| Crystal | Symmetry | System | Functional | Result |
|---|---|---|---|---|
| SnAg2Pd9 | P4/mmm | point defect In_Sn, 1 of 4 replaced | DFT-HSE06 | electronic density of states near the Fermi level (within about 0.4 eV) 0.582 states/eV per atom |
| B2 AlRu | - | point defect In_Ru, 1 of 16 replaced | DFT-r2SCAN | electronic density of states near the Fermi level (within about 0.4 eV) 0.620 states/eV per atom |
| InAgIrMg | F-43m | point defect Pt_Ag, 1 of 8 replaced | MS0 | electronic density of states near the Fermi level (within about 0.4 eV) 0.374 states/eV per atom |
| Sn7Nb10 | P-31m | - | HSE03 | electronic density of states near the Fermi level (within about 0.4 eV) 0.533 states/eV per atom |
| Al2Y3 | P4/mbm | neutral point defect V_Y (4-fold site), 30-atom supercell | vdW-DF2 | electronic density of states near the Fermi level (within about 0.4 eV) 1.218 states/eV per atom |
| Ni5Co6Ir | Cmmm | neutral point defect V_Ni (site 3 of 3), 36-atom supercell | DFT (LDA) | electronic density of states near the Fermi level (within about 0.4 eV) 1.385 states/eV per atom; spin polarization near E_F -48.20 %; cell spin magnetic moment 40.3 μB; maximum local spin moment 1.640 μB |
| CuRh3 | I4/mmm | neutral point defect V_Cu, 32-atom supercell | r2SCAN+SOC | electronic density of states near the Fermi level (within about 0.4 eV) 1.175 states/eV per atom |
| Co | Fm-3m | point defect Re_Co, 1 of 27 replaced | TASK | electronic density of states near the Fermi level (within about 0.4 eV) 0.903 states/eV per atom; spin polarization near E_F -60.67 %; cell spin magnetic moment 48.09 μB; maximum local spin moment 1.888 μB |